amorphous SiO2 surface with an OH density of 4.1 nm⁻², (cyclopentadienyl)tris(dimethylamido)hafnium adsorbed on a full inhibitor layer of trimethoxy(propyl)silane (bound by Si(nPr)(OMe)3 + H* → SiC5H13O2* + CH4O; 2.8 per nm²), less one molecule per cell,, lateral cell area 1.45 nm², under 10 Pa of gas by transition-state theory on r²SCAN+rVV10 (remark: not checked against measurements; one patch of a glass that a learned potential made; the adsorbed precursor has a lower state, perhaps behind a barrier; the slab has a lower form; with estimated vibrations) => log10 of the equilibrium fractional coverage by the intact molecule, ignoring reactions (250 °C) -7.2